DFT results

InGaZnO₄ in the amorphous phase, Zn atom (bonded to 5 O; to 4 O without the defect; 3.43 Å from the defect) at an O vacancy holding one H (charge -1; as H on metal; the missing O was bonded to 2 In and 2 Zn; nearest metals Zn at 1.6 Å, Zn at 2.2 Å, In at 2.3 Å, In at 2.6 Å and Zn at 3.1 Å) by DFT-r2SCAN (remark: not checked against measurements; a learned potential made the glass; it may ionize in a larger cell; metals trap two of the electrons, and in HSE06 such forms are almost never as stable as charge +1; includes a lasting rearrangement of the glass; without the cell's charged background, about 0.2 eV higher per unit of positive charge; with the core hole its sign may differ) -> initial-state ΔBE(Zn 1s) vs. the Zn mean in the defect-free film 0.21 eV, initial-state Zn 1s core-level binding energy shift relative to the same atom in the defect-free structure 0.11 eV